First-principles data

| Crystal | System | Method | Remark | Result |
|---|---|---|---|---|
| bare (110)-oriented tantalum surface | surface Ta atom (bonded to 14 Ta, and to N of the adsorbate; 2.2 Å below the adsorbate-free surface's top heavy atom) beside reacted NO (split into N (on Ta) and O (on Ta)), coverage 0.81 per nm² | PBEsol ΔSCF on r²SCAN+rVV10 geometries | other products may be lower | Ta 4f7/2 binding energy (referenced to the Fermi level, calibrated to one measured line) 21.98 eV; Ta 4f7/2 chemical shift referenced to the substrate's own Ta 4f7/2 line 0.41 eV |
| bare θ-TaN(0001), ending in Ta | surface Ta atom (bonded to 3 N, and to 2 O of the adsorbate; level with the adsorbate-free surface's top heavy atom; one of 3 alike) beside reacted RuO4 (split into Ru (on Ta) and 4 × O (on Ta)), coverage 1.12 per nm² | PBEsol ΔSCF on r²SCAN+rVV10 geometries | its lab check passed, but had no case like this; the surface is metastable, as it has a lower form; its calibration, in a metal, may not carry over; other products may be lower | Ta 4f7/2 binding energy (referenced to the Fermi level, calibrated to one measured line) 23.15 eV |